Computed values

HSE06 gives the N_O defect in amorphous Ga₂O₃ (at an O site originally bonded to Ga at 1.83 Å, Ga at 1.91 Å, Ga at 1.92 Å, Fermi level at the conduction band minimum, against ½N2 and ½O2) (remark: a learned potential made the glass; not checked against measurements, and a related check on crystals missed; a single hole may be bound too weakly; one site in one model) a defect formation energy, q = 0 of 4.45 eV.

HSE06 gives one F atom replacing one O atom in amorphous In-Ga-Zn oxide (In:Ga:Zn atomic ratio 4:2:3) (at an O site originally bonded to Ga at 1.80 Å, Zn at 1.89 Å, In at 2.14 Å, Fermi level at the conduction band minimum, against ½F2 and ½O2) (remark: a learned potential made the glass; not checked against measurements; one site in one model; the ion has left its site, so it's more like an interstitial near a neutral vacancy) a defect formation energy, q = -1 of 0.70 eV.

r²SCAN+rVV10//rev-vdW-DF2 gives the SiF adsorbate on a Ni/Si-terminated NiSi(010) slab (bulk axes b < a < c) (remark: the same calculation in rev-vdW-DF2 missed its lab check) a formation energy w.r.t. HF(g) + SiH₄(g) + H₂(g) of -2.20 eV.

HSE06 gives one F atom replacing one O atom in amorphous In-Ga-Zn oxide (In:Ga:Zn atomic ratio 1:2:1) (at an O site originally bonded to Ga at 1.83 Å, In at 2.06 Å, Zn at 2.19 Å, Fermi level at the conduction band minimum, against ½F2 and ½O2) (remark: a learned potential made the glass; not checked against measurements; one site in one model; may include the glass's own relaxation) a defect formation energy, q = +1 of -1.23 eV.

r²SCAN+rVV10//rev-vdW-DF2 gives Rh(cyclo-CCHCHCHCH)(CO)₂ adsorbed on the Rh(111) surface (remark: the same calculation in rev-vdW-DF2 missed its lab check; a ligand is bound by another atom than usual; the slab's lower magnetic state isn't used) a ΔE_form (ref. Rh(s), CH₄(g), H₂O(g), H₂(g)) of 7.31 eV.

DD-PBE0 predicts that interstitial H₂ in amorphous In-Zn-O (In:Zn = 5:1) (mean over sites beside voids, Fermi level at the conduction band minimum, against H2 gas) (remark: a learned potential made the glass; not checked against measurements) has an energy of formation at charge 0 with H₂ remaining intact of 0.23 eV.

HSE06 gives interstitial O₂ in amorphous In-Zn-O (In:Zn = 2:1) (at a site beside a void where it rests at charge 0 as a triplet O2 molecule, with O bonded to no metal, and O bonded to no metal, Fermi level at the conduction band minimum, against O2 gas) (remark: a learned potential made the glass; not checked against measurements, and a related check on crystals missed; without dispersion; one site in one model) a defect formation energy, q = 0 of 0.59 eV, a defect formation energy, q = -1 of -0.01 eV and a defect formation energy, q = -2 of 0.33 eV.

PBEsol on r²SCAN geometries gives a neutral silicon-site vacancy in tetragonal WSi₂ [No. 139] (rich limits set by the pure elements or spontaneous vacancies, ignoring other compounds) (remark: not checked against measurements; may not be converged with the cell's size) a defect formation energy (W-rich) of 1.63 eV and a defect formation energy (Si-rich) of 2.30 eV.

r²SCAN+rVV10//rev-vdW-DF2 predicts that COH adsorbed on the Ru(101̄1) surface (remark: the same calculation in rev-vdW-DF2 missed its lab check) has a formation energy w.r.t. CH₄(g) + H₂O(g) + H₂(g) of 0.54 eV.

rev-vdW-DF2 predicts that SiN(CH₃)₂ on the Si-terminated C49-TiSi₂(021) surface (a < c < b) (remark: this method missed its lab check) has an energy of formation from CH₄(g), NH₃(g), SiH₄(g) and H₂(g) of 0.54 eV.

rev-vdW-DF2 gives CNC adsorbed on Co(0001) (remark: this method missed its lab check) a formation energy w.r.t. CH₄(g) + NH₃(g) + H₂(g) of 4.37 eV.

rev-vdW-DF2 gives CH3C(C)CH adsorbed on N-terminated ε-TaN(10-11) (remark: this method missed its lab check) a ΔEf [CH₄(g)/H₂(g) reference] of 3.13 eV.